First-principles data

Compound, Symmetry, Functional, Result
stannite Cu2CdSiTe4, -, "at 0 K, r²SCAN+rVV10", largest component of the clamped Pockels tensor 7.41 pm/V; maximum clamped electro-optic figure of merit n³r 262.1 pm/V; maximum clamped electro-optic figure of merit n³r/ε (ε along the field) 20.89 pm/V
SrMg3GeN4, Cm, "at 0 K, r²SCAN", largest component of the clamped Pockels tensor 4.80 pm/V; maximum clamped electro-optic figure of merit n³r/ε (ε along the field) 3.78 pm/V; maximum clamped electro-optic figure of merit n³r 56.2 pm/V
Zr2Se3S3, Pm, "at 0 K, r²SCAN+rVV10", largest component of the clamped Pockels tensor 3.53 pm/V; maximum clamped electro-optic figure of merit n³r 84.4 pm/V; maximum ratio of clamped n³r to the dielectric constant in the field direction 8.77 pm/V
ScAlCO, P63mc, "at 0 K, r²SCAN", largest component of the clamped Pockels tensor 7.05 pm/V; maximum clamped electro-optic figure of merit n³r/ε (ε along the field) 7.13 pm/V; maximum clamped electro-optic figure of merit n³r 94.6 pm/V
half-Heusler TiPtSn, -, "at 0 K, r²SCAN+rVV10", largest component of the clamped Pockels tensor 1.56 pm/V; maximum clamped electro-optic figure of merit n³r 120.1 pm/V; maximum clamped electro-optic figure of merit n³r/ε (ε along the field) 5.08 pm/V
CaNd3O4Se2Br, Amm2, "at 0 K, r²SCAN+rVV10", largest component of the clamped Pockels tensor 2.17 pm/V; clamped (n³r)_max 25.6 pm/V; maximum clamped electro-optic figure of merit n³r/ε (ε along the field) 2.77 pm/V
Al2GeTe, I-42d, "at 0 K, r²SCAN+rVV10", largest component of the clamped Pockels tensor 3.01 pm/V; maximum clamped electro-optic figure of merit n³r 95.8 pm/V; maximum clamped electro-optic figure of merit n³r/ε (ε along the field) 7.80 pm/V
tetragonal Mg2TiO4, -, "at 0 K, r²SCAN", largest component of the clamped Pockels tensor 0.34 pm/V; maximum ratio of clamped n³r to the dielectric constant in the field direction 0.19 pm/V; clamped (n³r)_max 2.5 pm/V
GaAlN2, P3m1, "at 0 K, r²SCAN", largest component of the clamped Pockels tensor 1.37 pm/V; maximum ratio of clamped n³r to the dielectric constant in the field direction 1.52 pm/V; clamped (n³r)_max 14.7 pm/V
AgCdAlTe3, I-42d, "at 0 K, r²SCAN", largest component of the clamped Pockels tensor 5.41 pm/V; clamped (n³r)_max 112.4 pm/V; maximum ratio of clamped n³r to the dielectric constant in the field direction 11.15 pm/V
ZnAlON, Pmc2_1, "at 0 K, r²SCAN+rVV10", largest component of the clamped Pockels tensor 2.17 pm/V; maximum clamped electro-optic figure of merit n³r 19.3 pm/V; maximum clamped electro-optic figure of merit n³r/ε (ε along the field) 2.24 pm/V
Li4BiInO6, C2, "at 0 K, r²SCAN", largest component of the clamped Pockels tensor 0.98 pm/V; maximum ratio of clamped n³r to the dielectric constant in the field direction 0.26 pm/V; clamped (n³r)_max 7.2 pm/V
K2Te3, Cmc2_1, "at 0 K, r²SCAN+rVV10", largest component of the clamped Pockels tensor 68.97 pm/V; maximum clamped electro-optic figure of merit n³r 3539.4 pm/V; maximum clamped electro-optic figure of merit n³r/ε (ε along the field) 172.9 pm/V
AgMgGaTe3, I-42d, "at 0 K, r²SCAN", largest component of the clamped Pockels tensor 5.69 pm/V; clamped (n³r)_max 120.72 pm/V; maximum ratio of clamped n³r to the dielectric constant in the field direction 12.15 pm/V
InSi3C3N, Pm, "at 0 K, r²SCAN", largest component of the clamped Pockels tensor 0.63 pm/V; maximum ratio of clamped n³r to the dielectric constant in the field direction 1.02 pm/V; clamped (n³r)_max 11.3 pm/V
KWSbO6, Ima2, "at 0 K, r²SCAN+rVV10", largest component of the clamped Pockels tensor 12.57 pm/V; maximum clamped electro-optic figure of merit n³r 90.7 pm/V; maximum clamped electro-optic figure of merit n³r/ε (ε along the field) 6.33 pm/V
chalcopyrite MgGeP2, -, "at 0 K, r²SCAN", largest component of the clamped Pockels tensor 3.54 pm/V; maximum clamped electro-optic figure of merit n³r/ε (ε along the field) 8.10 pm/V; maximum clamped electro-optic figure of merit n³r 85.8 pm/V
CuScSeS, P3m1, "at 0 K, r²SCAN", largest component of the clamped Pockels tensor 5.08 pm/V; maximum clamped electro-optic figure of merit n³r/ε (ε along the field) 12.75 pm/V; maximum clamped electro-optic figure of merit n³r 160.7 pm/V
LiZnPS4, I-4, "at 0 K, r²SCAN", largest component of the clamped Pockels tensor 3.15 pm/V; maximum ratio of clamped n³r to the dielectric constant in the field direction 4.24 pm/V; clamped (n³r)_max 30.4 pm/V
Rb2W3O9(TeO3), P31c, "at 0 K, r²SCAN+rVV10", largest component of the clamped Pockels tensor 13.48 pm/V; maximum clamped electro-optic figure of merit n³r 112.3 pm/V; maximum clamped electro-optic figure of merit n³r/ε (ε along the field) 8.04 pm/V
Au2S3, C2, "at 0 K, r²SCAN+rVV10", largest component of the clamped Pockels tensor 6.57 pm/V; maximum clamped electro-optic figure of merit n³r 134.3 pm/V; maximum clamped electro-optic figure of merit n³r/ε (ε along the field) 16.80 pm/V
LiZnPO4, Pna2_1, "at 0 K, r²SCAN", largest component of the clamped Pockels tensor 1.04 pm/V; maximum ratio of clamped n³r to the dielectric constant in the field direction 0.85 pm/V; clamped (n³r)_max 4.36 pm/V